Calculated properties

Within r2SCAN+rVV10, YInV2O8 (space group I-4) (remark: doubtful: it includes the strain energy of another functional's geometry) is found to have an energy of mixing from YVO4 and InVO4 in the I41/a structure of 7.254 meV/atom.
A (010) slab of PdNiGeSi (space group Pmc21) (5.9 Å thick film) was studied in PET-OMat-S (machine-learned potential), where its surface energy equals 1.4 J/m2.
Within DFT-PBE, a sheet of CrSe2 is found to have a work function of 5.5 eV.
A (100) slab of Pb3Cd2Te5 (space group C2/m) (12.8 Å thick film) was studied in DFT-PBEsol, where its surface energy equals 0.4 J/m2.
A neutral C-on-Al antisite in antiperovskite Sc3AlC (space group Pm-3m) (40-atom cell) was studied in vdW-DF-C09, where its density of states within about 0.4 eV of the Fermi level equals 0.351 states/eV per atom.
Within DFT-PBE, a (100) film of W2Mo3 (about 13 Å thick ({211} on the underlying cubic axes)) is found to have a work function of 4.1 eV.
A Pt atom occupying a Ni lattice site in Nb4NiSi (space group P4/mcc) (1 of 4 replaced) was studied in RPBE (remark: doubtful: it includes the strain energy of another functional's geometry), where its substitution energy equals -0.7 eV.
Within optB88-vdW, Br substituting for Se (site 3 of 3) in TiSSe (space group P3m1) (1 in 12) is found to have a density of states within about 0.4 eV of the Fermi level of 0.304 states/eV per atom.
Within DFT-PBE, a (010) slab of PtNiSn2 (space group Pnnm) (10.6 Å thick film) is found to have a work function of 4.3 eV.
Pb3Sn (space group P63/mmc) was studied in DFT-PBE, where its calculated band gap equals 0.0 eV.
Within r2SCAN+D3(BJ), GeSi5N8 (space group I-4) is found to have a calculated widest gap near the Fermi level of 4.286 eV and a calculated gap between filled and empty levels of 4.286 eV.
The (010) surface of InAl4P3As2 (space group Cm) (8.0 Å film) was studied in DFT-PBE, where its surface energy equals 0.7 J/m2.